At the DFT (r2SCAN) level, a Ga atom (with a share of the trapped electrons; neighbours O at 1.84, 1.95 and 2.07 Å; nearest metal Ga at 2.64 Å; 1.54 Å from the defect) at an O vacancy (charge 0; the missing O was bonded to 3 Ga; nearest metals Ga at 1.4 Å, Ga at 1.5 Å, Ga at 2.8 Å, Ga at 3.4 Å and Ga at 3.6 Å) in amorphous ternary oxide containing gallium and zinc in a mole ratio of 2 to 1 (remark: a learned potential made the glass; includes a lasting rearrangement of the glass) shows a defect-induced increase in the s-electron population of the atom's sphere of 0.06.
According to DFT (r2SCAN), an In atom (with a share of the trapped electrons; neighbours O at 2.16, 2.23, 2.25, 2.41 and 2.43 Å; nearest metal Zn at 2.91 Å; 1.75 Å from the defect) at an O vacancy holding one H (charge -1; as H on metal; the missing O was bonded to 3 In; nearest metals In at 1.7 Å, In at 1.7 Å, In at 2.2 Å, Zn at 3.1 Å and Zn at 3.3 Å) in amorphous InGaZnO4 of low density (4.75 g/cm³) (remark: a learned potential made the glass; it may ionize in a larger cell; metals trap two of the electrons, and in HSE06 such forms are almost never as stable as charge +1) has a defect-induced increase in the s-electron population of the atom's sphere of 0.11.
At the DFT (r2SCAN) level, an In atom (with a share of the trapped electrons; neighbours O at 2.18, 2.19, 2.23 and 2.56 Å; nearest metal In at 2.95 Å; 1.73 Å from the defect) at an O vacancy with one H 3.5 Å away (charge -1; as H on metal; the missing O was bonded to 2 In and 1 Ga; the metals nearest to the vacant site are In at 1.7 Å, In at 1.8 Å, In at 2.1 Å, In at 3.0 Å and In at 3.6 Å) in a-InGaZnO (In:Ga:Zn = 4:1:1) (remark: a learned potential made the glass; it may ionize in a larger cell; metals trap two of the electrons, and in HSE06 such forms are almost never as stable as charge +1) shows a defect-induced increase in the s-electron population of the atom's sphere of 0.18.
According to DFT (r2SCAN), a Ga atom (with a share of the trapped electrons; neighbours O at 1.88, 1.97 and 1.99 Å; nearest metal Ga at 2.63 Å; 1.53 Å from the defect) at an O vacancy (charge 0; the missing O was bonded to 3 Ga; nearest metals Ga at 1.5 Å, Ga at 1.7 Å, Ga at 1.9 Å, Ga at 3.6 Å and Ga at 3.6 Å) in amorphous ternary oxide containing indium and gallium in a mole ratio of 1 to 5 (remark: a learned potential made the glass) has a defect-induced increase in the s-electron population of the atom's sphere of 0.13.
According to DFT (r2SCAN), an In atom (with a share of the trapped electrons; neighbours O at 2.06, 2.13, 2.16 and 2.21 Å; nearest metal In at 3.02 Å; 2.19 Å from the defect) at an O vacancy (charge 0; the missing O was bonded to 3 In; nearest metals In at 1.8 Å, In at 1.9 Å, In at 2.2 Å, Zn at 3.4 Å and Zn at 3.5 Å) in amorphous ternary oxide containing indium and zinc in a mole ratio of 5 to 1 (remark: a learned potential made the glass; it may ionize in a larger cell; includes a lasting rearrangement of the glass) has a defect-induced increase in the s-electron population of the atom's sphere of 0.05.
At the DFT (r2SCAN) level, a Ga atom (with a share of the trapped electrons; neighbours O at 1.87, 1.99, 2.00 and 2.07 Å; nearest metal Ga at 2.47 Å; 2.6 Å from the defect) at interstitial H (charge -1; as a hydroxyl; nearest metals Zn at 2.4 Å, In at 2.6 Å, Ga at 2.6 Å, Ga at 2.6 Å and Zn at 2.7 Å) in a-InGaZnO (In:Ga:Zn = 1:3:6) (remark: a learned potential made the glass; metals trap two of the electrons, and in HSE06 such forms are almost never as stable as charge +1) shows a defect-induced increase in the s-electron population of the atom's sphere of 0.05.
At the DFT (r2SCAN) level, an In atom (with a share of the trapped electrons; neighbours O at 2.15, 2.25, 2.27, 2.42 and 2.46 Å; nearest metal Ga at 2.98 Å; 1.86 Å from the defect) at an O vacancy (charge 0; the missing O was bonded to 2 In and 1 Ga; nearest metals In at 1.7 Å, In at 1.9 Å, Ga at 2.6 Å, Ga at 3.1 Å and Ga at 3.4 Å) in a-InGaZnO (In:Ga:Zn = 3:2:1) (remark: a learned potential made the glass) shows a defect-induced increase in the s-electron population of the atom's sphere of 0.12.
At the DFT (r2SCAN) level, a Ga atom (with a share of the trapped electrons; neighbours O at 1.95, 1.97, 1.99 and 2.04 Å; nearest metal Ga at 2.44 Å; 2.59 Å from the defect) at interstitial H (charge -1; as a hydroxyl; nearest metals Ga at 2.4 Å, Ga at 2.6 Å, Ga at 3.0 Å, Ga at 3.4 Å and Ga at 3.4 Å) in am-Ga₂O₃ (remark: a learned potential made the glass; metals trap two of the electrons; includes a lasting rearrangement of the glass) shows a defect-induced increase in the s-electron population of the atom's sphere of 0.11.